PET-OMat-S (machine-learned potential) gives ordered Hf₀.₇₅Zr₀.₂₅Fe₂ in R3m a lowest optical phonon at the zone centre (negative if imaginary) of 75.31 cm⁻¹.